At the r2SCAN+rVV10 with HSE06 band edges level, the SrNb2O6 (101)/hexagonal CdSe (10-10) interface shows a valence offset (film less substrate) of -2.67 eV and a conduction offset (film less substrate) of 0.38 eV.
According to r2SCAN+rVV10 with HSE06 band edges, Fm-3m MgSe(100) on R-3m NaRhO2(10-14) has a valence offset (film less substrate) of -0.10 eV and a conduction offset (film less substrate) of -0.81 eV.
According to r2SCAN+rVV10 with HSE06 band edges, the HfS2 (0001)/cubic HfO2 (111) interface has a valence offset (film less substrate) of 0.54 eV and a conduction offset (film less substrate) of -3.04 eV.
According to r2SCAN+rVV10 with HSE06 band edges, the Ca3AsN (100)/AlAs (110) interface has a valence offset (film less substrate) of -0.16 eV and a conduction offset (film less substrate) of -0.51 eV.
According to r2SCAN+rVV10 with HSE06 band edges, the CdZnTe2 (001) [zincblende (100)]/IrAs3 (100) interface has a valence offset (film less substrate) of -0.44 eV and a conduction offset (film less substrate) of 0.36 eV.
According to r2SCAN+rVV10 with HSE06 band edges, the WSe2 (0001)/AgLaOS (001) interface has a valence offset (film less substrate) of -0.66 eV and a conduction offset (film less substrate) of -1.64 eV.
According to r2SCAN+rVV10 with HSE06 band edges, the OsSi (110)/trigonal SiO2 (01-11) interface has a valence offset (film less substrate) of 4.40 eV and a conduction offset (film less substrate) of -2.67 eV.
According to r2SCAN+rVV10 with HSE06 band edges, the AlAs (110)/Nb2Se9 (010) interface has a valence offset (film less substrate) of -0.11 eV and a conduction offset (film less substrate) of 0.39 eV.
According to r2SCAN+rVV10, the InSb (110)/CdZnTe2 (100) [zincblende (110)] interface (remark: not checked against measurements) has a valence offset (film less substrate) of 0.63 eV and a conduction offset (film less substrate) of -0.60 eV.
According to r2SCAN+rVV10 with HSE06 band edges, C2/c SrSiO3(11-1) on F-43m ZnTe(110) has a valence offset (film less substrate) of -3.67 eV and a conduction offset (film less substrate) of 0.75 eV.
At the r2SCAN+rVV10 with HSE06 band edges level, the CaHBr (001)/MgO (100) interface shows a valence offset (film less substrate) of -1.22 eV and a conduction offset (film less substrate) of -2.76 eV.
According to r2SCAN+rVV10 with HSE06 band edges, F-43m BN(100) on P41212 SiO2(001) has a valence offset (film less substrate) of 3.19 eV and a conduction offset (film less substrate) of 1.43 eV.
According to r2SCAN+rVV10, the AlGaAs2 (100) [zincblende (110)]/Ga2AsP (112) [zincblende (110)] interface, lattice match 4 (remark: not checked against measurements) has a valence offset (film less substrate) of -0.04 eV and a conduction offset (film less substrate) of -0.06 eV.
At the DFT-HSE06 level, the BeTe (110)/ZnGeAs2 (110) interface (remark: not checked against measurements) shows a valence offset (film less substrate) of -0.26 eV and a conduction offset (film less substrate) of 1.07 eV.
According to r2SCAN+rVV10 with HSE06 band edges, the ZnAl2O4 (110)/Ga2AsP (100) [zincblende (110)] interface has a valence offset (film less substrate) of -3.28 eV and a conduction offset (film less substrate) of 1.00 eV.
At the r2SCAN+rVV10 with dielectric-dependent hybrid r2SCAN band edges level, the ZnSe (110)/AlInP2 (100) [zincblende (110)] interface, lattice match 3 (remark: this method missed its lab check) shows a valence offset (film less substrate) of -0.59 eV and a conduction offset (film less substrate) of -0.21 eV.